DFT results

C49 TiSi2 (Cmcm), (111) surface; r2SCAN+rVV10; surface energy γ 1.92 J m-2
Ba2Ca2Al15 intermetallic (R-3m, #166), (0001) face; r2SCAN meta-GGA; surface energy γ 0.54 J m-2
Ba8La15RhO32 (R-3m); HSE06 hybrid DFT; calculated bandgap energy 3.72 eV
Fe4AlGe (iron aluminum germanide) (C2/m, #12); r2SCAN meta-GGA; elongation of the equilibrium morphology 1.143; equilibrium morphology flatness 1.05; average surface energy of the equilibrium crystal shape 1.73 J m-2; nanoparticle formation energy (size 5 nm) 0.062 eV per atom; Wadell sphericity of the Wulff polyhedron 0.94
YHf2N3 (C2/m), (10-1) surface; r2SCAN meta-GGA (remark: on (10−1), C next to Hf, H to N); E_ads(dissociated CH4, adjacent fragments, r2SCAN) 0.52 eV
Zn3SeS2 (Imm2, #44); r2SCAN meta-GGA; rigidity modulus 34 GPa; Young's modulus E 88 GPa
La16Pd31HgB32C16 (I-42m, #121); r2SCAN meta-GGA; volume per atom 13.5 Å^3/atom
Sn2Sb2Te5 (P-3m1, #164); HSE06+D3; volume per atom 30.2 Å^3/atom
Zn2SiS4 (I-42m, #121); r2SCAN+rVV10; volume per atom 20.3 Å^3/atom
Hg3Cd8OsTe12 (mercury cadmium osmium telluride) (P1, #1), (111) face; r2SCAN+rVV10; surface energy γ 0.34 J m-2
strontium magnesium tantalate (Sr3MgTa2O9) (P-3m1, #164), (01-12) face; r2SCAN meta-GGA; surface energy γ 1.16 J m-2
ordered CdTe0.25S0.75 (I-42m, #121); r2SCAN+rVV10; net spin moment 0.00 μ_B/atom
NbSbO4 (P-1); G0W0@r2SCAN; calculated Eg,dir − Eg (G0W0, no excitonic effects) 0.03 eV
manganese bismuth selenide (Bi2MnSe4) (C2/m, #12), (001) face; band alignment (HSE06, as a correction to r2SCAN+rVV10); HSE06 limiting barrier height for carriers from GaAs -0.15 eV; HSE06 valence band offset (hole barrier) from GaAs at the most stable surface -0.15 eV; HSE06 conduction band offset relative to GaAs for the most stable surface 0.16 eV
AlSiS (R-3m, #166); r2SCAN+rVV10; formation energy from the elements -0.68 eV per atom
chalcopyrite MgSiAs2 (I-42d), gap: HSE06, wavelength: 589, thickness: 500; r2SCAN with independent particles and HSE06's gap, at long wavelengths; independent-particle refractive index in the long-wavelength limit 2.93; zero-frequency birefringence at the independent-particle level 0.032
Zn2OSe (I-42d, #122), (101) face; r2SCAN meta-GGA; surface energy γ 0.65 J m-2
MgIrO4 (P21/c), (11-1) surface; r2SCAN meta-GGA; electron work function 6.76 eV
magnesium iodate (Mg(IO3)2) (P2_1, #4), (10-1) face; r2SCAN meta-GGA; surface energy γ 0.56 J m-2
Sc6AuZn5 (Cmmm); r2SCAN meta-GGA; B0 87 GPa
Bi2Sb2S3 (R-3m, #166); r2SCAN+rVV10; volume per atom 27.7 Å^3/atom
Ti2Si2O7 (C2/m); r2SCAN+rVV10; equilibrium morphology flatness 1.27
Ag7ZnAu8F32 (silver zinc gold fluoride) (I422, #97); PBE0; net spin moment 0.02 μ_B/atom
CdBeTe2 (cadmium beryllium telluride) (Pna2_1, #33), thallium dopant on a cadmium site (TlCd); the study of a defect (r2SCAN+rVV10, against HSE06's band edges, with one trapped carrier's self-interaction removed); ΔHf of the defect at EF = E_VBM + Eg/2 in its most favorable growth limit 0.83 eV